triclinic GaAgCl3Br (P1), +1% strain applied along the [100] axis; r2SCAN (remark: without LO-TO splitting); ω_max(Γ) 360 cm-1
RbBe4As3 (P4/mmm); PET-MAD-S 1.6 (machine-learned potential) (remark: without LO-TO splitting); ω_max(Γ) 535 cm-1
rhombohedral ZnPt2Ba2 (R-3m), using the Ba2Rh2Zn cell parameters; SevenNet-0 (machine-learned potential) (remark: doubtful: it relaxed to a cell whose proportions differ from the given one's by over 8%; without LO-TO splitting); ω_max(Γ) 192 cm-1
TiTaCr4 (F-43m), +1% biaxial strain in the (110) plane; r2SCAN (remark: without LO-TO splitting); ω_max(Γ) 412 cm-1
orthorhombic VMoHfN3 (Imm2); PBEsol (remark: without LO-TO splitting); ω_max(Γ) 642 cm-1
tetragonal PbAg2SrS4 (I-42m); PBEsol (remark: without LO-TO splitting); ω_max(Γ) 317 cm-1
rhombohedral CrGeS2 (R-3m); r2SCAN (remark: not the ground state; without LO-TO splitting); ω_max(Γ) 341 cm-1
trigonal Sn2Ge3C (P3m1), biaxial ε∥ = +2.4%, (10-10) plane; PBEsol (remark: without LO-TO splitting); ω_max(Γ) 557 cm-1